{"formula": "Y3Cu3SeS5", "sg": "P31m", "xc": "PBEsol", "electron effective mass [m_e]": 0.69}
{"formula": "Nb3Au2", "sg": "No. 139", "case": "+3% uniaxial deformation along [001]", "xc": "r²SCAN", "density of states within about 0.2 eV of the Fermi level [states/eV per atom]": 0.687, "energy relative to the unstrained cell [meV/atom]": 8.457, "uniaxial stress, positive in tension [GPa]": 4.916}
{"formula": "Al3GaSe6", "sg": "No. 8", "case": "under biaxial strain of +3% in the (001) plane", "xc": "MGGAC", "electron effective mass [m_e]": 0.49}
{"formula": "MgGa2HfO6", "sg": "R3", "xc": "SevenNet-0 (machine-learned potential)", "remark": "without LO-TO splitting", "highest zone-center phonon [cm-1]": 658}
{"formula": "C16H2Br2F10N4", "sg": "No. 2", "xc": "HSE06+D3", "calculated smallest direct gap [eV]": 2.971, "hole mass (harmonic mean over directions) [m_e]": 3.493}
{"formula": "Rh5Al3", "sg": "Cmmm", "xc": "r²SCAN", "volume [Å³/atom]": 14}
{"formula": "Ba2LaSbO6", "sg": "No. 148", "case": "under biaxial strain of -0.5% in the (0001) plane", "xc": "PET-OMat-S (machine-learned potential)", "volume [Å³/atom]": 17}
{"formula": "MgGa2Se2S2", "sg": "No. 5", "case": "lattice parameters set to MgAl2Se2S2 values", "xc": "PBEsol", "bulk modulus [GPa]": 42}